DFT results

With hybrid DFT (HSE06), we obtain for Si at the F position in fluorite calcium fluoride a PL FWHM (300 K, hole capture, initial charge +2) of 0.97 eV.
With hybrid DFT (HSE06), we obtain for Pt at the In position in ZnInGaO$_{4}$ (indium gallium zinc oxide) (R3m) a Pt–O nearest-neighbour bond length for charge +1 of 2.02 Å and an off-centre displacement of the Pt atom at charge +1 of 0.02 Å.
Calculations on cadmium at the Σ5 (210)[001] symmetric tilt grain boundary in fcc aluminum (1 solute atom per 0.89 nm²) with DFT (r2SCAN) (remark: not checked against measurements) yield a ΔE$_{seg}$,FS from substitutional bulk Al, solute in as-cleaved position, negative if bound of -0.85 eV.
With ωB97M-V//ωB97X-D3(BJ), we obtain for the gas-phase dissociation SiCl3(OPh)⁻ → SiCl2(OPh) + Cl⁻ (remark: not checked against measurements) an energy of dissociation at 0 K of 1.80 eV.
Calculations on an O atom (bonded to 2 Si at 1.62 to 1.64 Å with an angle of 157°; 2.1 Å into the amorphous SiO2 from the Si/SiO2 interface at the channel's lower face) in a stack of Al-doped HfO$_{2}$/SiO$_{2}$/Si(001) with PBEsol ΔSCF on HSE06 geometries (remark: atoms' shifts narrowly missed their lab check; one small model of the interface) yield an O 1s BE shift (vs. mean line inside the a-SiO$_{2}$ on top of the channel) of 0.06 eV, an initial-state part of ΔE$_{B}$(O 1s) w.r.t. the mean E$_{B}$ of interior sites in the amorphous SiO$_{2}$ atop the channel of 0.34 eV and a total minus initial-state O 1s core-level shift, both relative to the mean line inside the amorphous SiO$_{2}$ on the channel's upper face of -0.28 eV.
Calculations on an O atom (bonded to 2 In and 1 Ga at 1.83 to 2.17 Å) in amorphous 4:2:3 indium-gallium-zinc oxide (pristine structure from quench run 1) with LAK on r²SCAN geometries (remark: such values missed their lab check; a learned potential made the glass) yield a NQCC C_Q for ¹⁷O of 4.30 MHz.
Calculations on a C atom (bonded to H, C and N; 4.3 Å above the adsorbate-free surface's top heavy atom) of intact adsorbed imidazole on bare (111)-oriented copper surface (1.14 nm⁻² coverage) with r²SCAN on r²SCAN+rVV10 geometries yield a C Bader charge (ground state) of 0.38 e.
Calculations on the etch step (*N)2(*NH)Si(NH2) + SF4(g) → (*N)2(*NH)SiF + SF3(NH2)(g) (SF4 replacing NH2) on NH$_{2}$/NH-terminated β-Si$_{3}$N$_{4}$(0001) (6.0 and 6.0 nm⁻², respectively) (in-plane supercell area: 1.50 nm2) with r²SCAN+rVV10 yield a Si-F separation at the saddle point (bond formed in the reaction) of 2.00 Å, a N-S separation at the saddle point (bond formed in the reaction) of 1.78 Å, a F-S separation at the saddle point (bond broken in the reaction) of 2.22 Å, a Si-N separation at the saddle point (bond broken in the reaction) of 1.86 Å and a lower bound on the imaginary frequency of the transition state of 185 1/cm.